We ran r2SCAN+rVV10 on Cs2K5O2Br3 (space group I4/mmm) and found that its average Bader volume per Cs atom is 40.5 Å3, its average Bader volume per K atom is 21.6 Å3, its average Bader volume per O atom is 20.1 Å3 and its average Bader volume per Br atom is 46.5 Å3.